Computed values

1. HfGeN2O (I4mm): MACE-MPA-0 (machine-learned potential) formation energy -1.24 eV/atom
2. Cs2SeN2 (R-3m): BEEF-vdW bulk modulus 12 GPa
3. SrPdPt3Ag (R3m): PET-OMAD-S (machine-learned potential) bulk modulus 143 GPa
4. InAl3P4 (P3m1): GFN1-xTB (tight binding) volume 22.7 Å³/atom
5. Al2B2AsBi3 (C2): vdW-DF3-opt2 calculated band gap 0.00 eV
6. Na3PoF (Pm-3m): r²SCAN volume 21.4 Å³/atom
7. InZnF3 (Pm-3m): vdW-DF-cx lowest optical phonon at the zone centre (negative if imaginary) 71.07 cm⁻¹
8. Fr2CsAgF6 (Fm-3m): r²SCAN (remark: without LO-TO splitting) highest zone-center phonon frequency 433 cm-1
9. SnPbGe3Si3 (Pm), (001) plane strained biaxially by +2%, remaining dimensions unchanged: HSE density of states within about 0.2 eV of the Fermi level 0.023 states/eV per atom, energy relative to the unstrained cell 9.870 meV/atom, mean in-plane stress, positive in tension 3.027 GPa
10. tribarium silicate (Ba3SiO5) (P-43m): GGA-PBEsol Poisson's ratio (Hill average) 0.334, longitudinal speed of sound in a polycrystal 4.805 km/s, transverse speed of sound in a polycrystal 2.398 km/s, elastic Debye temperature 305.9 K
11. wurtzite aluminium arsenide (P6_3mc), uniaxial strain ε = -1.2% along [0001]: r²SCAN lattice constant a 4.013 Å, lattice constant c 6.508 Å, density 3.728 g/cm³, mean distance to the nearest neighbour 2.450 Å, shortest distance from As to its first shell of neighbours 2.450 Å, longest distance from As to its first shell of neighbours 2.453 Å; vs lab value: unstrained AlAs (zincblende, F-43m): density 3.76 g/cm³
12. Ba2SrPbTe3S (Pm): r²SCAN volume 37.9 Å³/atom
13. BaMgO2 (P4/nmm): mBJ (remark: doubtful) hole mass (harmonic mean over directions) 1.753 m_e
14. Ag2HgSnS2Se2 (Fmm2), (001) plane strained biaxially by -2.4%: HSE volume 26.1 Å³/atom
15. ordered Si0.5Ge0.5O2 (P2/c): DD-PBE0 calculated band gap 6.48 eV
16. Zr3CN2 (Cm), constrained to the Nb3CN2 lattice: HSE calculated band gap 0.00 eV
17. Sr2ScSbO6 (I4/m): TASK calculated band gap 4.93 eV
18. Mg2HgN2 (C2/m): r²SCAN lowest optical phonon at the zone centre (negative if imaginary) 53.07 cm⁻¹
19. ordered GaAs0.8P0.2 (Imm2): GFN1-xTB (tight binding) volume 23.7 Å³/atom
20. zinc-blende ZnSe (F-43m), uniaxial strain ε = +1.5% along [110]: GGA-PBEsol (remark: doubtful) static dielectric constant 10.4; vs lab value: unstrained ZnSe (F-43m): static permittivity 9.1 (unclamped)
21. HfFe5S6 (P-31m): AM05+SOC (remark: not the ground state) density of states within about 0.4 eV of the Fermi level 0.998 states/eV per atom, largest spin moment on one atom 2.751 μB, largest orbital moment on one atom, in size 0.080 μB
22. Zr2Cu3Si (R-3m): N12 (remark: doubtful: a missing or small moment may come from starting with too little spin, or none) net magnetic moment 0.02 μB/atom
23. Ti2TaBi (P4/mmm): r²SCAN lattice constant a 3.505 Å, lattice constant c 6.135 Å, density 10.70 g/cm³, mean distance to the nearest neighbour 2.893 Å
24. Cs2KInBr3Cl (Pm): r²SCAN formation energy -1.80 eV/atom